[RPBE ΔSCF on r²SCAN+rVV10 geometries] (0001) face of ruthenium with 25% of its hcp hollows filled by oxygen in a 2×2 superstructure, Si atom (bonded to 4 I, and to O of the surface) of intact adsorbed SiI4, coverage 0.99 per nm² (remark: its lab check passed, but had no case like this; at best metastable, as a reacted form is lower): BE(Si 2p3/2) relative to the Fermi edge with single-line experimental calibration = 101.22 eV